First-principles data

Task: estimate the PET-MAD-S 1.6 (machine-learned potential) result for Ga2Fr2Sb2O (space group C2/m, No. 12).
Answer: lowest q = 0 optical phonon frequency ν_opt (minus sign if imaginary) 35.27 cm^-1

Task: estimate the DSH result for WMoGa2O8F2 (space group P-4m2, No. 115) (under uniaxial strain of -0.8% in the [100] direction).
Answer: calculated min. direct gap 6.809 eV

Q: What does PBEsol give for Al2Ga4P5Sb (space group P3m1, No. 156)?
A: The GH is 40.09 GPa, the VRH Young's modulus is 102.3 GPa, the elastic stiffness c11 is 129.2 GPa, the elastic stiffness c12 is 51.12 GPa, the elastic stiffness c13 is 39.77 GPa and the elastic stiffness c33 is 164.9 GPa.

Task: estimate the PET-MAD-S 1.6 (machine-learned potential) result for RbSbTe2 (space group R3m, No. 160).
Answer: elastic stiffness c44 15.97 GPa, Poisson's ratio from the Hill-averaged bulk and shear moduli 0.282, polycrystalline longitudinal elastic wave velocity vl 2.894 km/s, transverse sound velocity vt of the polycrystalline aggregate 1.596 km/s and θD^el 157.5 K

Task: estimate the BLYP result for Ca2AuSn (space group P4/mmm) (remark: doubtful: it includes the strain energy of another functional's geometry).
Answer: E_form -0.78 eV per atom

Task: estimate the PBEsol result for LiYRhP (space group F-43m).
Answer: bulk modulus 120 GPa

Q: What does LDA give for Cd5BeS4Se2 (space group Pmm2)?
A: The electron effective mass m* is 0.12 m₀.

Task: estimate the LDA (VWN) result for LaTeCl (space group P63mc).
Answer: electron effective mass m* 1.35 m₀